Compound & Space group & Theory & Result & observed \\
\hline
AuZnAgI$_4$ & I$\bar{4}$ & r2SCAN & volumetric mass density 5.75 g/cm3; atomisation energy per atom 2.19 eV atom⁻¹ & - \\
Ca2MgBi2 & Pm & r2SCAN+rVV10 & volumetric mass density 5.66 g/cm3; decomposition energy ΔE$_d$ (compound minus competing phases) 18 meV per atom; atomisation energy per atom 3.15 eV atom⁻¹ & - \\
AlYSi & Cmcm & vdW-DF-cx & volumetric mass density 3.90 g/cm3; decomposition energy ΔE$_d$ (compound minus competing phases) 210 meV per atom; N(E$_F$) 0.54 per eV per atom & - \\
ScCrB$_2$O$_6$ & R$\bar{3}$ & r2SCAN+U & volumetric mass density 3.81 g/cm3; decomposition energy ΔE$_d$ (compound minus competing phases) 2 meV per atom & - \\
ScZr2 & P63/mmc & r2SCAN & volumetric mass density 5.28 g/cm3; atomisation energy per atom 5.12 eV atom⁻¹; N(E$_F$) 1.167 per eV per atom & - \\
Al$_2$Re$_4$Nb$_3$ & I4/mmm & r2SCAN & volumetric mass density 12.75 g/cm3; decomposition energy ΔE$_d$ (compound minus competing phases) 4 meV per atom; atomisation energy per atom 6.66 eV atom⁻¹; N(E$_F$) 0.57 per eV per atom & - \\
Ni$_4$Co$_3$Si$_{13}$As & R3 & r2SCAN & volumetric mass density 5.23 g/cm3; decomposition energy ΔE$_d$ (compound minus competing phases) 46 meV per atom; atomisation energy per atom 4.95 eV atom⁻¹; N(E$_F$) 0.14 per eV per atom & - \\
TaAuO$_4$ & C2/c & r2SCAN+rVV10 & volumetric mass density 9.50 g/cm3; decomposition energy ΔE$_d$ (compound minus competing phases) 65 meV per atom; atomisation energy per atom 5.76 eV atom⁻¹ & - \\
InRbTe$_2$ & I4/mcm & rev-vdW-DF2 & volumetric mass density 5.24 g/cm3; decomposition energy ΔE$_d$ (compound minus competing phases) -75 meV per atom & - \\
Pt$_2$NiMgO$_6$ & R3 & r2SCAN+U & volumetric mass density 8.86 g/cm3; decomposition energy ΔE$_d$ (compound minus competing phases) 13 meV per atom & - \\
WTe$_5$ & Cmcm & vdW-DF-cx & volumetric mass density 7.65 g/cm3; decomposition energy ΔE$_d$ (compound minus competing phases) 160 meV per atom; N(E$_F$) 0.49 per eV per atom & - \\
W2Mn & I4/mmm & r2SCAN & volumetric mass density 15.68 g/cm3; decomposition energy ΔE$_d$ (compound minus competing phases) 214 meV per atom; atomisation energy per atom 6.17 eV atom⁻¹; N(E$_F$) 1.03 per eV per atom & - \\
Be$_2$BAsSeS & P3m1 & r2SCAN & volumetric mass density 3.94 g/cm3; decomposition energy ΔE$_d$ (compound minus competing phases) 111 meV per atom; atomisation energy per atom 4.33 eV atom⁻¹ & - \\
MgKAsO$_4$ & P6$_3$ & r2SCAN & volumetric mass density 2.99 g/cm3; decomposition energy ΔE$_d$ (compound minus competing phases) 27 meV per atom; atomisation energy per atom 4.53 eV atom⁻¹ & - \\
Ir$_3$VMg$_2$ & P4/mmm & r2SCAN & volumetric mass density 13.07 g/cm3; decomposition energy ΔE$_d$ (compound minus competing phases) 55 meV per atom; atomisation energy per atom 5.38 eV atom⁻¹; N(E$_F$) 0.45 per eV per atom & - \\
tetragonal TiSrO$_3$ & - & r2SCAN+rVV10 & volumetric mass density 5.15 g/cm3; decomposition energy ΔE$_d$ (compound minus competing phases) -53 meV per atom; atomisation energy per atom 6.61 eV atom⁻¹ & TiSrO3 (isometric, Pm-3m): density = 5.13 g/cm³ (single crystal) \\
VTi$_2$C$_3$ & P6$_3$/mmc & r2SCAN & volumetric mass density 5.21 g/cm3; atomisation energy per atom 6.95 eV atom⁻¹; N(E$_F$) 0.357 per eV per atom & - \\
FeMnN$_2$ & P$\bar{4}$m2 & r2SCAN & volumetric mass density 5.34 g/cm3; decomposition energy ΔE$_d$ (compound minus competing phases) 52 meV per atom; atomisation energy per atom 4.68 eV atom⁻¹; N(E$_F$) 0.36 per eV per atom & - \\
Ba16InGa7Nb8O48 & Fm-3m & r2SCAN & volumetric mass density 6.75 g/cm3; decomposition energy ΔE$_d$ (compound minus competing phases) 3 meV per atom; atomisation energy per atom 5.97 eV atom⁻¹ & - \\
Co$_3$Ge & Pm$\bar{3}$m & r2SCAN & volumetric mass density 8.92 g/cm3; decomposition energy ΔE$_d$ (compound minus competing phases) 114 meV per atom; N(E$_F$) 0.69 per eV per atom & - \\
CaLaO$_4$F & P1 & r2SCAN & volumetric mass density 4.73 g/cm3; decomposition energy ΔE$_d$ (compound minus competing phases) 116 meV per atom; atomisation energy per atom 5.21 eV atom⁻¹ & - \\
CaBeGe & P-6m2 & PBEsol & volumetric mass density 3.55 g/cm3; N(E$_F$) 0.39 per eV per atom & - \\
ScSiS$_3$ & R$\bar{3}$ & r2SCAN+rVV10 & volumetric mass density 2.66 g/cm3; decomposition energy ΔE$_d$ (compound minus competing phases) 41 meV per atom; atomisation energy per atom 5.05 eV atom⁻¹ & - \\
Ba3Sb2O8 & R-3m & r2SCAN & volumetric mass density 5.70 g/cm3; atomisation energy per atom 4.94 eV atom⁻¹ & - \\
Sb$_5$Te$_4$ & P$\bar{3}$m1 & r2SCAN & volumetric mass density 6.39 g/cm3; decomposition energy ΔE$_d$ (compound minus competing phases) 63 meV per atom; atomisation energy per atom 2.45 eV atom⁻¹; N(E$_F$) 0.48 per eV per atom & - \\
Zr$_3$B$_3$N & Cmcm & PBEsol & volumetric mass density 6.60 g/cm3; decomposition energy ΔE$_d$ (compound minus competing phases) 38 meV per atom; N(E$_F$) 0.27 per eV per atom & - \\
ordered Zr$_{0.5}$Ti$_{0.5}$O$_2$ & P2$_1$ & r2SCAN+rVV10 & volumetric mass density 5.31 g/cm3; decomposition energy ΔE$_d$ (compound minus competing phases) 51 meV per atom; atomisation energy per atom 7.26 eV atom⁻¹ & Zr0.5Ti0.5O2 (orthorhombic, Pbcn): density = 5.15 g/cm³ (theoretical density from unit cell) \\
RhGa$_3$Au$_4$O$_8$ & P6$_3$/mmc & r2SCAN & volumetric mass density 10.45 g/cm3; decomposition energy ΔE$_d$ (compound minus competing phases) 7 meV per atom; atomisation energy per atom 4.32 eV atom⁻¹ & - \\
Nb$_4$SiBi$_2$ & I4/mcm & r2SCAN+rVV10 & volumetric mass density 9.80 g/cm3; decomposition energy ΔE$_d$ (compound minus competing phases) -14 meV per atom; atomisation energy per atom 5.59 eV atom⁻¹; N(E$_F$) 0.59 per eV per atom & - \\
GaZnCaAs$_2$ & R$\bar{3}$m & r2SCAN & volumetric mass density 4.92 g/cm3; decomposition energy ΔE$_d$ (compound minus competing phases) 7 meV per atom; atomisation energy per atom 3.21 eV atom⁻¹ & - \\
Sc$_2$S$_3$ & R$\bar{3}$c & r2SCAN+rVV10 & volumetric mass density 2.94 g/cm3; decomposition energy ΔE$_d$ (compound minus competing phases) 36 meV per atom; atomisation energy per atom 5.71 eV atom⁻¹ & Sc2S3 (Fddd): cohesive energy = 5.71 eV per atom (heats of formation); Sc2S3 (orthorhombic, Fddd): density = 2.91 g/cm³ (298 K) \\
Ga$_2$Ni$_2$CoGe & Ama2 & r2SCAN & volumetric mass density 7.83 g/cm3; decomposition energy ΔE$_d$ (compound minus competing phases) 11 meV per atom; atomisation energy per atom 4.23 eV atom⁻¹; N(E$_F$) 0.34 per eV per atom & - \\